First-principles data

Within r2SCAN+U, monoclinic KCoPdF6 (P2/m) is found to have a ρ of 4.01 g/cm³ and a ΔE vs. competing phases of 68 meV/atom.
Within DFT (PBE), orthorhombic YbNiH (Cmcm) is found to have a ρ of 9.10 g/cm³, a ΔE vs. competing phases of 187 meV/atom, a cohesive energy Ec of 3.17 eV per atom and an electronic DOS g(EF) of 1.39 per eV per atom.
Within r2SCAN meta-GGA, hexagonal Zr6CoSn2 (P-62m) is found to have a ρ of 7.27 g/cm³, a ΔE vs. competing phases of 0 meV/atom, a cohesive energy Ec of 5.49 eV per atom and an electronic DOS g(EF) of 0.92 per eV per atom.
Within r2SCAN meta-GGA, tetragonal KAuO2 (P4/mbm) is found to have a ρ of 6.92 g/cm³, a ΔE vs. competing phases of 51 meV/atom and a cohesive energy Ec of 3.35 eV per atom. Measurements on KAuO2 (Pmmm) find a density of 7.06 g/cm³ (X-ray powder diffraction).